{"formula": "ZrGe2O6", "sg": "Cm", "xc": "MACE-MPA-0 (machine-learned potential)", "remark": "doubtful", "lowest Γ-point phonon frequency excluding acoustic modes (imaginary reported as negative) [cm⁻¹]": 69.77}
{"formula": "TiRu2NiAl2", "sg": "Cmmm", "xc": "DFT-r2SCAN", "lowest Γ-point phonon frequency excluding acoustic modes (imaginary reported as negative) [cm⁻¹]": 165.7}
{"formula": "Sr2RuGa", "sg": "No. 160", "case": "at 1.5 GPa", "xc": "DFT-r2SCAN", "lowest Γ-point phonon frequency excluding acoustic modes (imaginary reported as negative) [cm⁻¹]": 74.81}
{"formula": "TaW3", "sg": "Immm", "case": "-2% biaxial strain in the (001) plane", "xc": "DFT-PBEsol", "lowest Γ-point phonon frequency excluding acoustic modes (imaginary reported as negative) [cm⁻¹]": 138.4}